DFT-r2SCAN predicts that Ba2MgTeO6 (space group Fm-3m) (at 300 K) has a median free path of the heat carriers of 53 nm, a v<sub>median</sub> of heat-carrying phonons of 3.2 km/s and a τ<sub>median</sub> of heat-conducting phonons of 15 ps.
DFT-r2SCAN gives wurtzite-derived MgGeN<sub>2</sub> a largest linear electro-optic coefficient of 0.82 pm/V, a largest product of the cubed refractive index and the Pockels coefficient of 8.33 pm/V and a largest n³r divided by the dielectric constant along the field of 0.89 pm/V.